Calculations on Mg_{Zn}-Sn_{In} in monoclinic InGaZnO4 (P2/m) (long-range-ordered alloy) with HSE06 (remark: shallow levels aren't counted) yield an only stable charge state of 1 e. With r2SCAN+rVV10 with HSE06 band edges, we obtain for V_{Sb} in tetragonal Ga4GeSb2Te (I-42m) (remark: further charges may be stable) a number of unpaired electrons in the +1 charge state of 0.00, a number of unpaired electrons in the -1 charge state of 0.00, a number of unpaired electrons in the -2 charge state of 1 and a number of unpaired electrons in the -3 charge state of 0.00. Calculations on Zn_{Al}-V_{Al} in alpha-Al2O3 (R-3c) with PBE0 (remark: Zn_Al–v_Al(-4) may not be converged; Zn_Al–v_Al can rearrange into a lower defect) yield a (-3/-4) charge transition level above the VBM of 3.00 eV. With r2SCAN, we obtain for a self-trapped electron polaron in rhombohedral KScO2 (R-3m) a self-trapping energy EST of 0.03 eV, a level depth from the CBM (E_CBM − E) of 0.94 eV and an energy cost of the lattice distortion of 0.91 eV. Calculations on the (013) surface of Rb2CuBr3 (Pnma) (ending in 2 Br over RbBr) with r2SCAN+rVV10 yield a direction-averaged surface stress (tensile positive) of 0.1 N/m. With r2SCAN+U, we obtain for the (201) orthorhombic Mg3VO4 surface (Cmmm) (outermost layer Mg3VO4, subsurface Mg3VO4) a perpendicular relaxation of the outermost oxygen atoms away from the slab's central plane of 0.01 angstrom, a perpendicular relaxation of the outermost magnesium atoms away from the slab's central plane of -0.04 angstrom and a perpendicular relaxation of the outermost vanadium atoms away from the slab's central plane of -0.01 angstrom. With r2SCAN, we obtain for the (001) orthorhombic SrPdGa3 surface (Cmcm) (outermost layer SrPdGa, subsurface 2 Ga and, on the other side, outermost layer 2 Ga, subsurface SrPdGa) an average surface energy of 1.07 J/m2 and an average tensile surface stress (τ11 + τ22)/2 of 0.3 N/m. With r2SCAN with HSE06 band edges, we obtain for V_{S} in cubic ordered Cd0.25Zn0.75S (P-43m) (optimal growth conditions for forming the defect) (remark: further charges may be stable) a formation energy (EF = Eg/2) of 1.86 eV. Calculations on the (010) monoclinic Sc6GeTe5 surface (C2/m) (outermost layer Te, subsurface Te and 2 Sc) with r2SCAN yield a direction-averaged surface stress (tensile positive) of 1.1 N/m. Calculations on rhombohedral BaTiO3 with r2SCAN yield an E_hull of 0.0 meV atom⁻¹, a cohesion energy of 6.46 eV atom⁻¹ and a mass density of 5.94 g/cm3. When BaTiO3 (tetragonal, P4mm) is measured, the density is 5.9988 g/cm³ (single crystal, 298 K). Calculations on the (20-1) monoclinic Rb2WO4 surface (C2/m) (outermost layer Rb, subsurface O) with r2SCAN yield a specific surface energy of 0.22 J/m2. Calculations on F_{Se} in orthorhombic BaLaAuTeSe2 (Cmcm) with HSE06 yield a (+1/-1) charge transition level above the VBM of 1.25 eV and a (+1/-1) charge transition level below the CBM of 0.51 eV. Calculations on the (110) tetragonal ScZrMoO6 surface (P42nm) (outermost layer O, subsurface 2 O, from the bulk band edges) with r2SCAN+U yield an electron affinity of 4.66 eV. Calculations on neutral V_{Ba} in trigonal BaZn3(BO3)2F2 (P-3) (under barium-rich conditions) with r2SCAN yield a formation energy before geometry optimization of 12.62 eV and a net magnetic moment change Δμ of 2 Bohr magnetons. Calculations on Fe_{Ga}-Sn_{Ga} in GaN with HSE06 yield a complex binding energy for p-type limit, EF = Ev (positive if bound) of 0.01 eV, a complex binding energy for EF = Ev + Eg/2 (positive if bound) of 0.01 eV, a complex binding energy for n-type limit, EF = Ec (positive if bound) of 0.52 eV and a complex binding energy for neutral pair from neutral constituents (positive if bound) of 0.96 eV. With r2SCAN, we obtain for the (001) tetragonal ordered Sr2Mg0.5Zn0.5 surface (P4/mmm) (outermost layer Sr, subsurface Zn and, on the other side, outermost layer Sr, subsurface Mg) an average surface energy of 0.36 J/m2 and an average tensile surface stress (τ11 + τ22)/2 of 0.2 N/m. With r2SCAN, we obtain for the (110) surface of PtAs2 (Pa-3) (ending in As over Pt2As2) a calculated electronic band gap of the surface of 0.23 eV. Calculations on Pm_{Bi} in monoclinic BiMgVO5 (P21/c) with r2SCAN with HSE06 band edges (remark: further charges may be stable) yield a number of unpaired spins in the +2 charge state (4f electrons not counted) of 0.00, a number of unpaired spins in the +1 charge state (4f electrons not counted) of 1 and a number of unpaired spins in the 0 charge state (4f electrons not counted) of 0.00. Calculations on Li_{Hg} in monoclinic Hg2(AsO4)F (C2/c) (on the 8f position with (x, y, z) = (0.15, 0.39, 0.84)) with r2SCAN with HSE06 band edges (remark: further charges may be stable) yield a (0/-1) charge transition level above the VBM of 0.74 eV and a (0/-1) charge transition level below the CBM of 1.47 eV. With r2SCAN+rVV10 with HSE06 band edges, we obtain for Li_{Hg} in cubic ordered Hg0.75Zn0.25S (P-43m) (optimal growth conditions for forming the defect) (remark: further charges may be stable) a formation energy (EF = Eg/2) of 0.31 eV. With r2SCAN+rVV10 with HSE06 band edges, we obtain for Se_{In} in orthorhombic BaIn2Se4 (Fddd) (Wyck. 32h, x/a = 0.09, y/b = 0.3, z/c = 0.25, allowed chemical potentials that minimize the defect's E_f) (remark: further charges may be stable) a formation energy (EF = Eg/2) of 1.35 eV. Calculations on Al_{Si}-N_{O} in zircon-type ZrSiO4 with r2SCAN (remark: Al_Si–N_O(+6) has rearranged away from the named sites; Al_Si–N_O(+6) may not be converged; Al_Si–N_O(+4) has rearranged away from the named sites) yield a (+6/+4) charge transition level above the VBM of 0.01 eV. Calculations on the (010) orthorhombic Rh2O3 surface (Pbcn) (outermost layer O, subsurface 2 O) with r2SCAN yield a direction-averaged surface stress (tensile positive) of 1.8 N/m. With r2SCAN+rVV10 with HSE06 band edges, we obtain for Te_{As} in orthorhombic Ca4As3 (Pbam) (4g (0.14, 0.86, 0)) (remark: further charges may be stable) a (+1/0) charge transition level above the VBM of 0.86 eV and a (+1/0) charge transition level below the CBM of 0.26 eV. With r2SCAN, we obtain for the (110) orthorhombic Mo2RuB2 surface (Pnnm) (outermost layer Ru, subsurface Mo) a direction-averaged surface stress (tensile positive) of 2.2 N/m. Calculations on interstitial H in Sr3Al2As4 (C2/c) with DD-RSH-CAM yield a (+1/-1) charge transition level above the VBM of 0.55 eV and a (+1/-1) charge transition level below the CBM of 1.36 eV. Calculations on the (101) surface of Ca10Bi4O3 (I4/mmm) (ending in half a plane of CaO over Ca, CaO and Ca and, on the other side, ending in half a plane of CaO over Ca) with r2SCAN+rVV10 yield an average surface energy of 0.59 J/m2 and an average tensile surface stress (τ11 + τ22)/2 of 1.3 N/m. Calculations on the (10-10) trigonal NiSnTeO6 surface (P-31c) (outermost layer NiO2 (out of NiTeO4), subsurface TeO2 (out of NiTeO4) and Sn2O4, from the bulk band edges) with HSE06 yield an ionisation energy of 8.32 eV. Calculations on the (100) orthorhombic NaAl5Ti2O12 surface (Pbam) (outermost layer O, subsurface Ti, Al and 2 O, from the bulk band edges) with r2SCAN yield an ionisation energy of 8.49 eV. Calculations on Si_{Sn} in tetragonal rutile SnO2 with DD-RSH-CAM yield a ZPL (e⁻ capture at q = +1) of 2.30 eV, a Franck–Condon relaxation energy on electron trapping by the +1 charge state of 1.42 eV, a mean phonon energy Eph for capture of an electron by the +1 charge state of 58 meV, a lower bound on the Huang–Rhys factor S for electron capture in charge state +1 of 24.6, a configuration-coordinate crossing-point barrier for electron capture by the +1 charge state of 0.14 eV and a vertical emission energy for radiative electron capture by the +1 state of 0.88 eV. Calculations on the (11-1) monoclinic fergusonite-type HoNbO4 surface (outermost layer O, subsurface Ho, from the bulk band edges) with HSE06 (remark: 4f levels left out) yield an electron affinity of 1.43 eV. With r2SCAN, we obtain for Sn migration by the vacancy mechanism in ZrO2 (P21/c) (monoclinic, on Zr's site, paired with a vacancy of Zr, charge -4) a ΔEm ([0 0 1] direction) of 2.37 eV, a highest saddle-point energy for solute jumps of 2.37 eV, an upper-bound migration barrier for 2D percolation within the (1 0 0) plane of 2.73 eV and a three-dimensional diffusion barrier (upper limit) of 3.47 eV.